compound  symmetry  theory  lowest zone-center optical phonon frequency (negative if imaginary) [cm⁻¹]
Ca₃SSe₂  P-6m2  PET-OMat-S (machine-learned potential)  71.49